Simulation summary

Compound, Space group, System, experimental value, Functional, Remark, Result
Ta2AsP, Imm2, "(010) surface, 6.8 Å film", -, PET-OMAD-S (machine-learned potential), -, surface energy per unit area 2.62 J/m2
Pb3SnGe2P6, P31m, -, -, LDA, -, calculated electronic band gap 0.37 eV
CsTlClI, P4mm, "(110) surface, 10.5 Å film", -, PBEsol, -, ionisation energy 4.96 eV
TaSn3Se8, P2/m, "neutral interstitial Sn (Sn_i), 24-atom cell", -, vdW-DF2, -, average DOS within approximately ±0.4 eV of the Fermi level 0.306 states/eV per atom
LaAlO3, Imma, "Sn on the Al site (Sn_Al), 1 in 8", -, PBEsol, -, length of lattice vector a 5.419 Å; unit-cell edge length b 7.554 Å; unit-cell parameter c 5.442 Å; mean distance between the dopant and its 6 nearest neighbours 2.008 Å; volume change per atom 3.188 %
Ta2NbVN4, Cm, "neutral Ta vacancy (Vac_Ta) (site 1 of 2), 24-atom cell, from the pure elements", -, PBE, -, E_form 3.31 eV
In3Ga2P4As, R3m, "(11-20) surface, 8.2 Å film", -, PBE, -, conduction band minimum below the vacuum level 3.92 eV
NiFe, P4/nmm, "(100) surface, 3.7 Å film", -, EAM (force field), -, surface energy per unit area 2.01 J/m2
θ-Al2Cu, -, "(100) surface, 12.0 Å film", "bulk Al2Cu (Al2Cu type, I4/mcm): band gap 0 eV (a metal, no gap)", LDA, -, calculated electronic band gap 0.00 eV
In2GaAl2P5, Cm, -, -, TPSS, doubtful: it includes the strain energy of another functional's geometry, mixing enthalpy with respect to Cm Ga3Al2P5 and Cm In3Al2P5 11.84 meV per atom
TaMnGe4, C2/m, "(100) surface, 12.2 Å film", -, LDA, -, average nearest-neighbor distance 2.549 Å; height difference between the highest and lowest nuclei in the film 10.93 Å; minimum atomic pair distance r_min 2.453 Å
In2GaAs2Sb, P3m1, "neutral Sb vacancy, 24-atom cell", -, PBEsol, -, average DOS within approximately ±0.4 eV of the Fermi level 0.178 states/eV per atom
CsKS, F-43m, "(110) surface, 5.5 Å film", -, HSE06@PBE, -, conduction band minimum below the vacuum level 1.16 eV
HfZrO4, P2_1, "(001) surface, 15.9 Å film", -, PBEsol, -, ionisation energy 4.18 eV
Cd4TeSe3, P-43m, -, -, PBEsol0, -, calculated electronic band gap 1.90 eV
clinopyroxene MgGeO3, -, "(001) surface, 7.7 Å film", -, PBE, "doubtful: the cells may differ in a second way, such as a distortion that only some of them made, so their differences needn't come from the stated change", ionisation energy 6.41 eV